Computed values

At the DFT-PBE level, substitutional Cd on the Al site (site 3 of 3) in intermetallic CoAg$_2$Al$_3$ (P3m1) (on 1 of 12 sublattice sites) shows a substitution energy of 1.13 eV.
According to DFT-PBEsol, substitutional Nb on the W site (next to 4 Mo and 4 W) in intermetallic Ta$_2$W$_3$Mo$_2$ (Fmm2) (16.7% Nb doping) has a lattice constant a of 3.179 Å, a lattice constant b of 4.531 Å, a lattice constant c of 31.36 Å, a mean distance from the doped site to its 8 nearest neighbours of 2.750 Å and a change in volume per atom of 0.690 %.
According to DFT (LDA), a sheet of InGa$_5$Te$_5$Se (Cm) (2L) (remark: doubtful) has an ionization energy of 5.30 eV.
According to PBE0@PBE, HZO(010) surface (Pc) (15.7 Å thick) has a calculated smallest direct gap of 6.363 eV.
According to DFT-r2SCAN, Si$_3$C$_2$Ge(100) surface (I$\bar{4}$m2) (4.9 Å thick) has a density of states within about 0.2 eV of the Fermi level of 0.278 states/eV per atom.
At the DFT-PBEsol level, Zn$_2$SSe(11$\bar{2}$0) surface (P3m1) (5.8 Å thick) shows an ionization energy of 6.07 eV.
At the PBE+D3(BJ) level, substitutional Al on the Cd site in CdTeMoO$_6$ (P$\bar{4}$2$_1$m) (on 1 of 4 sublattice sites) (remark: doubtful) shows a substitution energy of -2.33 eV.
According to DFT-r2SCAN, the (110) surface of chalcopyrite AgGaS2 (I-42d) (6.1 Å film) has a surface energy of 0.47 J/m2.
At the DFT-PBEsol level, intermetallic CoCuAl$_3$(11$\bar{2}$0) surface (P3m1) (6.1 Å thick) shows a mean distance to the nearest neighbour of 2.407 Å, a distance between the film's outermost nuclei of 4.238 Å and a shortest distance between two atoms of 2.326 Å.
According to DFT (LDA), GeSb$_2$Se$_4$ (R3m) (remark: without LO-TO splitting) has a highest zone-center phonon frequency of 215 cm-1.
According to PET-OMAD-S (machine-learned potential), CuAu-type NaBi(110) surface (4.9 Å thick) has a surface energy of 0.27 J/m2.
According to DFT (LDA), B2 cobalt aluminide(110) surface (5.9 Å thick) has a surface energy of 2.58 J/m2.
As measured, Na3Sb (hexagonal, P63/mmc) has a band gap of 1.1 eV (n-type photocathode). At the DFT-PBE level, Na3As-type sodium antimonide(0001) surface (18.9 Å thick) shows a calculated band gap of 0.58 eV.
According to PET-OMAD-S (machine-learned potential), a sheet of HfZrSe$_6$ (hafnium zirconium selenide) (Pm) (1L) (remark: doubtful: it includes the strain energy of another functional's geometry) has a formation energy of -1.06 eV/atom.
At the DFT (LDA) level, a sheet of ZrVSe$_2$Te$_2$ (Pm) (1L) shows a net magnetic moment of 0.22 μB/atom.
At the DFT (LDA) level, Chevrel-phase Mo$_6$TlSe$_8$ shows a density of states within about 0.4 eV of the Fermi level of 0.517 states/eV per atom.
According to DFT-PBE, intermetallic IrCo$_4$(001) surface (C2/m) (5.4 Å thick) (remark: doubtful) has a density of states within about 0.2 eV of the Fermi level of 1.380 states/eV per atom.
According to DFT-PBEsol, a neutral Ga-on-Sc antisite in ScGa$_3$O$_6$ (scandium gallium oxide) (R3) (40-atom cell, chemical potentials of the pure elements) (remark: doubtful: it includes the strain energy of another functional's geometry) has a formation energy of 4.45 eV.
At the DFT-PBEsol level, lithium tantalate(010) surface (Cmcm) (11.3 Å thick) shows a mean distance to the nearest neighbour of 1.876 Å, a distance between the film's outermost nuclei of 9.778 Å and a shortest distance between two atoms of 1.784 Å.
At the DFT-r2SCAN level, substitutional Mg on the In site in zinc-blende indium(III) antimonide (F$\bar{4}$3m) (on 1 of 16 sublattice sites) shows a substitution energy of 0.00 eV.
At the optB88-vdW level, a sheet of HfZrTaS$_6$ (hafnium zirconium tantalum sulfide) (Cm) (1L) shows a work function of 5.48 eV.
According to rSCAN, the (11$\bar{2}$0) surface of ScAlN$_2$ (scandium aluminum nitride) (R3m) (11.5 Å thick) has an ionization energy of 4.31 eV.
According to DFT-PBE, B1 lutetium monosulfide(110) surface (9.4 Å thick) has a work function of 2.65 eV.
According to DFT-PBEsol, InGa3P4 (Cm) has a hole mass (harmonic mean over directions) of 0.200 m_e.